First-principles data

compound & space group & system & functional & remark & highest-frequency Γ mode without LO–TO splitting [cm-1] \\
\hline
Sr5CaAg4Li2 & C2/m, No. 12 & - & r2SCAN & without LO-TO splitting & 276 \\
A15 trichromium silicide & - & -3.6% (001) biaxial strain, out-of-plane dimension fixed & PET-OMat-S (machine-learned potential) & without LO-TO splitting & 488 \\
BaCa2Sb2 & P-3m1 & - & LDA & without LO-TO splitting & 189 \\
calcium disulfide & Cmcm, No. 63 & - & PBEsol & without LO-TO splitting & 455 \\